DFT results

formula  space group  method  bulk modulus [GPa]
Y3Pd4Ga4  Immm  PET-MAD-S 1.6 (machine-learned potential)  101
Hf2Zr2NbN5  Imm2  PET-OMAD-S (machine-learned potential)  258